[SevenNet-0 (machine-learned potential)] tetragonal NaBaTa2O6 [P4/mmm]: Voigt–Reuss–Hill shear modulus = 87.40 GPa, VRH Young's modulus = 225.4 GPa, C11 = 290.9 GPa, C12 = 148.4 GPa, C13 = 96.03 GPa, C33 = 341.9 GPa
[DFT-HSE06] cubic Li2IrGa [F-43m]: density of states within about 0.2 eV of the Fermi energy = 0.247 states/eV per atom, Fermi-surface average of vF = 9.752 10⁵ m/s
[r2SCAN+rVV10] monoclinic La3Te2S [C2/m]: calculated VBM–CBM gap = 0.00 eV
[DFT-PBEsol] Cs2Mg4Se3S [Amm2]: lowest optical-branch frequency at the BZ center (negative for an imaginary mode) = -35.22 cm-1
[PBEsol+DMFT] tetragonal TiAlC2 [P4/mmm]: largest paramagnetic-state d-shell local moment at long times = 0.011 μ_B, max. d-shell μ_inst = 1.460 μ_B, ratio of the quasiparticle effective mass to the band mass = 1.015
[DFT-PBEsol] Ga4AlN5 [R3m]: lowest optical-branch frequency at the BZ center (negative for an imaginary mode) = 87.85 cm-1
[DFT-PBEsol] tetragonal CdIn2GeN4 [I-42m]: Voigt–Reuss–Hill shear modulus = 60.82 GPa, VRH Young's modulus = 160.2 GPa, C11 = 202.1 GPa, C12 = 119.8 GPa, C13 = 124.2 GPa, C33 = 175.6 GPa
[DFT-r2SCAN] Cd5ZnSeS3Te2 [Cm], -2% biaxial strain in the (010) plane: strain energy = 5.185 meV per atom, ⟨σ∥⟩ (tension positive) = -1.449 GPa
[DFT-HSE06] cubic Al8As7N [F-43m] (remark: doubtful: it includes the strain energy of another functional's geometry): formation enthalpy = -0.57 eV per atom
[PBEsol+DMFT] rhombohedral ZrTiNSe [R3m], on the lattice of ZrTiCSe: calculated VBM–CBM gap = 0.00 eV
[PET-MAD-S 1.6 (machine-learned potential)] tetragonal In6AlP7 [I-4m2]: lowest optical-branch frequency at the BZ center (negative for an imaginary mode) = 43.88 cm-1, mean phonon thermal conductivity κph at a temperature of 300 K = 31.09 W/mK, phonon thermal conductivity perpendicular to the c-axis at 300 K = 36.41 W/mK, lattice thermal conductivity (κxx + κyy + κzz)/3 at 300 K with one isotope per element = 31.22 W/mK
[DFT-r2SCAN] rhombohedral Pb3SnO6 [R-3], +1% uniaxial strain along [11-20]: lowest optical-branch frequency at the BZ center (negative for an imaginary mode) = 62.11 cm-1, relative permittivity εr (electronic contribution, averaged over directions) = 6.488, isotropically averaged refractive index n(λ → ∞) = 2.547
[DFT-r2SCAN] tetragonal Zr2GeTiO8 [I-4] (remark: doubtful: two programs disagree under PBEsol): c-axis κ_lat at 300 K = 4.391 W/mK
[PET-OMat-S+D3(BJ) (machine-learned potential)] monoclinic As2Se3 [C2/m], +3% uniaxial strain along [100], other dimensions held: lowest optical-branch frequency at the BZ center (negative for an imaginary mode) = 53.38 cm-1
[DFT-r2SCAN] triclinic Rb2Sb2STeSe2 [P1]: formation enthalpy = -0.77 eV per atom
[r2SCAN+rVV10+SOC] tetragonal Zn4SSe2Te [I-42m], -1% uniaxial strain along [001]: calculated Eg^dir = 1.769 eV
[PET-MAD-S 1.6 (machine-learned potential)] In3AlN4 [P-43m], +2% biaxial strain in the (001) plane: average volume per atom = 14.3 Å^3/atom
[DFT-r2SCAN] Ta2Nb2AsP3 [Cm]: mass per unit volume = 9.144 g cm⁻³, average nearest-neighbor distance = 2.542 Å, cell length a = 11.98 Å, b-axis lattice constant = 3.349 Å, cell length c = 6.749 Å, conventional-cell β = 106.4 deg
[DFT-PBEsol] tetragonal Pt2CuAl [I4/mmm]: C13 = 189.5 GPa, C33 = 267.7 GPa, C44 = 103.0 GPa, intraband plasma frequency ωp (isotropic average) = 6.805 eV, in-plane Drude plasma frequency = 5.897 eV, Drude plasma energy ħω_p along the c axis = 8.330 eV
[DFT-r2SCAN] tetragonal Ti2AgCu [P4mm], on the lattice of Hf2AgCu: density of states within about 0.2 eV of the Fermi energy = 0.664 states/eV per atom, Fermi-surface average of vF = 3.337 10⁵ m/s
[r2SCAN+SOC] orthorhombic TiCu4Al [Cmmm]: average volume per atom = 12.7 Å^3/atom
[DFT-PBEsol] orthorhombic Al3InPAsSb2 [Amm2], on the lattice of Al3GaPAsSb2: lowest optical-branch frequency at the BZ center (negative for an imaginary mode) = 40.22 cm-1
[DFT-PBEsol] rhombohedral Cd4Zn3Te7 [R3m]: C13 = 29.17 GPa, C33 = 79.63 GPa, C44 = 14.85 GPa, Poisson's ratio from the Hill-averaged bulk and shear moduli = 0.329, polycrystalline longitudinal elastic wave velocity vl = 3.395 km/s, polycrystalline transverse sound velocity = 1.715 km/s
[DFT-r2SCAN] CoSn [P21/m], on the lattice of AuSn: average nearest-neighbor distance = 2.558 Å, Co-site bond length averaged over the 8 nearest neighbours = 2.782 Å